First-principles data

ZrCoSi in P-62m by DFT (PBEsol) -> crystallographic density D_x 6.88 g/cm3, DOS(E_F) 0.83 per eV per atom
Mn(NO3)2 in No. 205 by r²SCAN+rVV10 -> crystallographic density D_x 2.73 g/cm3, decomposition energy (negative if stable) 115 meV per atom, cohesive energy (E_coh) 4.08 eV/atom; vs measured: Mn(NO3)2 (orthorhombic): density 2.2 g/cm³ (298 K)